single Cs atom on freestanding 1T-TiS2 monolayer with two S vacancies at nearest sites on opposite faces, at its adsorption site / r²SCAN+rVV10 / atoms-in-molecules (AIM) charge on Cs: 0.89 e / d_min(Cs–S): 3.70 Å / d_min(Cs–Ti): 4.07 Å
one Cs atom on free-standing monolayer 1H-MoTe2 with O in place of one Te of the upper face, where it lands from below / r²SCAN+rVV10 / atoms-in-molecules (AIM) charge on Cs: 0.87 e / atomic moment of cesium by Hirshfeld analysis: 0.00 Bohr magnetons / N↑ − N↓: 1 Bohr magnetons / d_min(Cs–Te): 3.69 Å
one Cs atom on unsupported monolayer h-BN with a hole formed by removing one N and its three neighbours, its 6 rim atoms each bonded to one H, at its adsorption site / r²SCAN+rVV10 / atoms-in-molecules (AIM) charge on Cs: 0.25 e / atomic moment of cesium by Hirshfeld analysis: 0.65 Bohr magnetons / N↑ − N↓: 1 Bohr magnetons / d_min(Cs–N): 3.55 Å / d_min(Cs–B): 3.63 Å